Calculated properties

Co₃CrNb₂ (space group P6₃/mmc)
functional: DFT-PBEsol
heat of formation: -0.20 eV per atom

ScAlO₃ (space group Pm3̄m)
functional: DFT-PBE
heat of formation: -2.86 eV per atom

ordered PbZr₀.₅Ti₀.₅O₃ (space group Pmm2), starting from the Pm structure
functional: MACE-MPA-0 (machine-learned potential)
heat of formation: -2.52 eV per atom

Zn₃SeTe₂ (space group I4/mmm)
functional: DFT-PBE
remark: doubtful: it includes the strain energy of another functional's geometry
heat of formation: -0.22 eV per atom

ordered SnS₁.₆Se₀.₄ (space group P3m1)
functional: MACE-MPA-0+D3(BJ) (machine-learned potential)
heat of formation: -0.52 eV per atom

Sn₂Ge₅Si₅ (space group P1)
functional: DFT-PBEsol
remark: doubtful: it relaxed to a cell whose proportions differ from the given one's by over 8%
heat of formation: 0.09 eV per atom

PbSi2N4 (space group Pm)
functional: DFT-PBEsol
remark: doubtful: it includes the strain energy of another functional's geometry
heat of formation: -0.23 eV per atom

VSnHfTe₆ (space group P3m1)
functional: optB88-vdW
remark: doubtful: it includes the strain energy of another functional's geometry
heat of formation: -0.35 eV per atom

TiSnMg₂O₆ (space group Pmm2)
functional: DFT (r2SCAN)
heat of formation: -2.48 eV per atom

TaTiBa₂O₆ (space group P4/mmm)
functional: SevenNet-0 (machine-learned potential)
heat of formation: -3.06 eV per atom

Zr₂Hf₂C₃N (space group R3̄m)
functional: PET-OMat-S (machine-learned potential)
heat of formation: -1.22 eV per atom

MnCoPtNi9 (space group P4mm)
functional: MACE-MPA-0 (machine-learned potential)
heat of formation: -0.05 eV per atom